With MACE-MPA-0 (machine-learned potential), we obtain for orthorhombic IrO4Ti in Cmmm, orthorhombic (under uniaxial strain of +2% in the [001] direction) a strain energy Es of 3.138 meV per atom and a σ (uniaxial, tension positive) of 4.752 GPa.

Calculations on trigonal C6GeSi5 in P3m1, trigonal (+3% axial strain along [11-20] at fixed cross-section) with CHGNet 0.3.0 (machine-learned potential) yield a strain energy Es of 7.534 meV per atom and a σ (uniaxial, tension positive) of 7.704 GPa.

Calculations on gamma-C2S in Pnma, orthorhombic (-1.5% (001) biaxial strain) with CHGNet 0.3.0 (machine-learned potential) yield a strain energy Es of 2.501 meV per atom and an average in-plane normal stress (+ tensile, − compressive) of -1.943 GPa.

With SevenNet-l3i5+D3(BJ) (machine-learned potential), we obtain for monoclinic GaInO3 in Cm, monoclinic (strained +1.5% in shear between [010] and [100]) a strain energy Es of 0.274 meV per atom and a shear stress τ of 0.485 GPa.

With MACE-MPA-0 (machine-learned potential), we obtain for hexagonal AsNi2Sb in P-6m2, hexagonal (under uniaxial strain of +1.5% in the [11-20] direction) a strain energy Es of 1.367 meV per atom and a σ (uniaxial, tension positive) of 1.825 GPa.

With GGA-PBE, we obtain for monoclinic Co2GeSi in P21, monoclinic (under uniaxial strain of -0.5% in the [010] direction) a strain energy Es of 0.215 meV per atom and a σ (uniaxial, tension positive) of -1.128 GPa.

Calculations on monoclinic Ag2Cu3InSn2 in Pm, monoclinic (strained +3% in shear between [001] and [010]) with PET-MAD-S 1.6 (machine-learned potential) yield a strain energy Es of 1.117 meV per atom and a shear stress τ of 0.644 GPa.

With PET-MAD-S 1.6 (machine-learned potential), we obtain for tetragonal Ba2O6SnTi in P4mm, tetragonal (-1% (001) biaxial strain) a strain energy Es of 2.742 meV per atom and an average in-plane normal stress (+ tensile, − compressive) of -3.280 GPa.

With PET-MAD-S 1.6 (machine-learned potential), we obtain for hexagonal CCaFKO3 in P-6m2, hexagonal (+1% (0001) biaxial strain) a strain energy Es of 1.149 meV per atom and an average in-plane normal stress (+ tensile, − compressive) of 1.262 GPa.

With PET-OMat-S (machine-learned potential), we obtain for Cs2ClBr in C2/m (-0.8% biaxial strain in the (001) plane) a strain energy Es of 0.389 meV per atom and an average in-plane normal stress (+ tensile, − compressive) of -0.166 GPa.

With DFT-LDA, we obtain for tetragonal AlInP2 in P-4m2, tetragonal (-0.8% (001) biaxial strain) a strain energy Es of 0.987 meV per atom and an average in-plane normal stress (+ tensile, − compressive) of -0.900 GPa.

Calculations on Nb5Ti3N8 in P2/m (-2% uniaxial strain along [010]) with MACE-MPA-0 (machine-learned potential) yield a strain energy Es of 3.467 meV per atom and a σ (uniaxial, tension positive) of -5.438 GPa.